Calculated properties

| formula | space group | method | remark | result | lab value |
|---|---|---|---|---|---|
| orthorhombic potassium manganese oxide (KMnO2) | No. 59 | r2SCAN+U | - | net moment 0.00 μB/atom | - |
| orthorhombic NaLu5C2O4 | No. 65 | r2SCAN meta-GGA | - | energy of formation -2.38 eV/atom | - |
| rhombohedral magnesium dimolybdate | No. 166 | r2SCAN meta-GGA | - | energy of formation -2.30 eV/atom | - |
| rhombohedral CsLi2Bi intermetallic | No. 166 | r2SCAN meta-GGA | - | density 4.30 g/cm³; energy above competing phases -20 meV/atom; cohesive energy 2.15 eV/atom | - |
| CsAlTeS | Immm | r2SCAN+rVV10 | - | density 3.79 g/cm³; energy above competing phases 13 meV/atom; cohesive energy 3.79 eV/atom | - |
| LiOH·3H2O | Pm | r2SCAN+D4 | - | net moment 0.00 μB/atom | - |
| tetragonal Co2SiSe4 | No. 82 | r2SCAN+rVV10 | - | density 4.98 g/cm³; energy above competing phases 52 meV/atom; cohesive energy 4.02 eV/atom | - |
| NiSc4BN4 | P4/nmm | r2SCAN meta-GGA | - | volume 10.9 Å³/atom | - |
| Sr3Ag13In2 | Cmmm | r2SCAN meta-GGA | - | energy of formation -0.20 eV/atom | - |
| orthorhombic cobalt(II) iodide | No. 26 | r2SCAN+rVV10 | - | energy of formation -0.25 eV/atom | CoI2 (P-3m1): formation enthalpy = -88.7 kJ/mol (298 K) |
| orthorhombic rubidium antimonide (RbSb) | No. 19 | HSEsol | - | calculated band gap 1.10 eV | band gap = 0.88 eV |
| orthorhombic tin selenide | No. 62 | r2SCAN+rVV10 | - | density 6.10 g/cm³; energy above competing phases 5 meV/atom; cohesive energy 3.56 eV/atom | density = 6.18 g/cm³ (theoretical (fully dense) density), cohesive energy = 619 kJ/mol (heats of formation) |
| monoclinic LiBe(SO4)F | No. 11 | HSE06 hybrid DFT | - | volume 10.6 Å³/atom | - |
| tetragonal barium magnesium silicide (BaMgSi) | No. 129 | r2SCAN meta-GGA | - | density 3.71 g/cm³; energy above competing phases -98 meV/atom; cohesive energy 3.28 eV/atom; states at Fermi level 0.08 per eV per atom | density = 3.76 g/cm³ (anti-PbFCl type, from cell volume, X-ray) |
| monoclinic LiAlSi4O10 | No. 3 | r2SCAN meta-GGA | - | energy of formation -3.02 eV/atom | LiAlSi4O10 (petalite): formation enthalpy = -4871.6 kJ/mol (298 K, high-temperature solution calorimetry) |
| cubic AgIF6 | No. 225 | HSE06 hybrid DFT | - | volume 22.3 Å³/atom | - |
| Li5ZnSnSb | P-6m2 | HSE06 hybrid DFT | - | calculated band gap 0.00 eV | - |
| hexagonal NaAlSiO4 | No. 174 | r2SCAN meta-GGA | - | energy of formation -2.79 eV/atom | NaAlSiO4 (nepheline, P63): formation enthalpy = -504 kcal/mol (298 K) |
| hexagonal Cd3AsSe4Br | No. 186 | r2SCAN+D4 | - | volume 27.6 Å³/atom | - |
| triclinic IrSi3BAs4 | No. 1 | r2SCAN meta-GGA | - | net moment 0.00 μB/atom | - |
| alpha-sodium aluminate | No. 166 | DD-r2SCANH | - | calculated band gap 9.10 eV | - |
| cubic Ca2AgZn intermetallic | No. 225 | r2SCAN meta-GGA | - | energy of formation -0.24 eV/atom | - |
| orthorhombic strontium vanadium technetium boride (SrVTcB6) | No. 44 | r2SCAN meta-GGA | - | net moment 0.00 μB/atom | - |
| Co4NiRh | P-6 | r2SCAN meta-GGA | - | density 9.76 g/cm³; energy above competing phases 13 meV/atom; cohesive energy 4.84 eV/atom; states at Fermi level 0.77 per eV per atom | - |
| orthorhombic Er7Os2Po2 | No. 44 | r2SCAN meta-GGA | 4f moments left out; the magnetic order is undecided | largest atomic moment 0.23 μB; magnetisation 0.05 T; size of the spin polarisation at Fermi level 19 % | - |
| U5SiSb3 | P63/mcm | GGA-PBE | - | largest atomic moment 2.32 μB; magnetisation 0.68 T; size of the spin polarisation at Fermi level 74 %; lead of parallel spins over the best other order 10 meV per magnetic atom | - |
| orthorhombic cesium zinc aluminum telluride (CsZn2AlTe4) | No. 40 | GGA-PBE | - | energy of formation -0.61 eV/atom | - |
| tetragonal ScPdCuAu intermetallic | No. 129 | r2SCAN meta-GGA | - | volume 16.1 Å³/atom | - |
| trigonal cadmium manganese sulfide (Cd3MnS4) | No. 156 | r2SCAN meta-GGA | - | energy of formation -0.88 eV/atom | - |
| triclinic ordered Na0.4Li0.6FeO2 | No. 2 | r2SCAN+U | - | density 4.28 g/cm³; energy above competing phases 41 meV/atom | - |
| cubic lutetium nickel phosphide (LuNiP) | No. 216 | r2SCAN meta-GGA | - | density 8.90 g/cm³; energy above competing phases 251 meV/atom; cohesive energy 5.16 eV/atom | - |
| rhombohedral trifluorosilane | No. 160 | rev-vdW-DF2 | - | volume 15.6 Å³/atom | - |